Simulation summary

We ran HSE06 on the point defect Ag<sub>Ti</sub> in tetragonal O<sub>3</sub>PbTi (No. 99) (1 in 8) (remark: doubtful) and found that its cell spin magnetic moment is 0.500 μB and its maximum local spin moment is 0.329 μB.
When Mn substituting for Hf in SrHfO3 (Pnma) (1 in 8) is calculated with r2SCAN+rVV10, the cell spin magnetic moment is 3 μB and the maximum local spin moment is 2.661 μB.
We ran r2SCAN+rVV10 on Co substituting for Al in Mg3GaAlN4 (Cc) (1 in 4) and found that its cell spin magnetic moment is 4 μB and its maximum local spin moment is 2.591 μB.
We ran PBEsol on Co substituting for Au (site 4 of 4) in Au9CuIn2 (P4/mmm) (1 in 18) (remark: doubtful) and found that its cell spin magnetic moment is 1.41 μB.